PtAuSn4 (P4/mmm) by HSE06 -> calculated band gap 0.00 eV
Nb5Pt (No. 65) by PBEsol -> elastic Debye temperature θD 345.6 K
Hf2ZrS3Se3 (P3m1), at 0.5 GPa by MACE-MPA-0+D3(BJ) (machine-learned potential) -> lowest optical phonon frequency at Γ (imaginary shown as negative) 18.03 cm-1
LaY2In3 (No. 123) by PBEsol -> atomic volume 26.8 Å^3/atom